## BrGe₂P, atomically thin sheet, +2% biaxial strain in its plane
PBE+D2 results
directional harmonic mean hole mass ⟨1/mh*⟩⁻¹: 0.293 m_0